Simulation summary

[r2SCAN] ScGaO in #147: formation energy per atom = -2.27 eV per atom